* Rb2Cr2UO10 [P-1]: DFT-r2SCAN mean net atomic charge of Rb from Bader analysis 0.91 e, mean net atomic charge of Cr from Bader analysis 2.18 e, mean net atomic charge of U from Bader analysis 3.07 e, mean net atomic charge of O from Bader analysis -0.93 e
* cubic La4AlGe [F-43m, no. 216]: DFT-r2SCAN net spin moment 0.30 Bohr magnetons per atom
* Ca2Ag3In2 [C2/m]: DFT-r2SCAN mean net atomic charge of Ca from Bader analysis 1.39 e, mean net atomic charge of Ag from Bader analysis -0.64 e, mean net atomic charge of In from Bader analysis -0.43 e
* monoclinic Ba4Ga2Al3 [C2/m, no. 12]: DFT-r2SCAN magnetization 0.041 T, spin polarisation at the Fermi level 10 %